First-principles data

According to r2SCAN meta-GGA, NiSi₂ (#225) has a DOS within ~0.2 eV of EF of 0.274 states/eV per atom and an average band velocity magnitude at EF of 6.755 10⁵ m/s. At the AM05 level, CuRhMg₅ (#123) (at the lattice parameters of Mg₅RhAg) shows a DOS within ~0.2 eV of EF of 0.433 states/eV per atom, a Hill shear modulus of 25.01 GPa, a polycrystalline Young's modulus (Hill) of 64.31 GPa, an elastic modulus C11 of 93.36 GPa, an elastic modulus C12 of 20.62 GPa and an elastic modulus C13 of 41.39 GPa. At the DFT (PBEsol) level, Zn₂Pu (#227) shows a DOS within ~0.2 eV of EF of 1.728 states/eV per atom, a DOS spin polarization near EF of 70.03 % and a largest atomic spin magnetic moment of 4.984 μ_B. At the r2SCAN meta-GGA level, TaRu3 (Pmm2) shows a DOS within ~0.2 eV of EF of 0.913 states/eV per atom and an average band velocity magnitude at EF of 3.877 10⁵ m/s.